At the HSE06 level, Y on Si's site in 4H-SiC (space group P63mc) (4H polytype, charge 0, spin 1/2, on the quasi-cubic site of Si, about Cs symmetry, nucleus: C with 4 Si at 1.86 to 1.89 Å, 2.91 Å from the atom with the most spin, mean of 2 alike) shows a ¹³C Fermi contact term a of 3.40 MHz, a dipolar ¹³C hyperfine coupling constant T (A∥ = a_iso + 2T) of 1.89 MHz, a net spin within the atom's Voronoi cell of 0.013 electrons, a PAW-sphere s spin population of the atom of 0.001 electrons and an integrated p spin density inside the atomic PAW sphere of 0.008 electrons.